DFT results

| crystal | case | theory | ⁶⁹Ga nuclear quadrupole coupling eQV_zz/h [MHz] | Voronoi spin population of the atom [electrons] |
|---|---|---|---|---|
| gallium mononitride | Ta dopant on a Ga site, charge +1, spin 1/2, about Cs symmetry, nucleus: Ga with 4 N at 1.92 to 1.96 Å, 3.27 Å from the atom with the most spin, mean of 2 alike | DD-PBE0 on HSE06 geometries | 11.8 | 0.014 |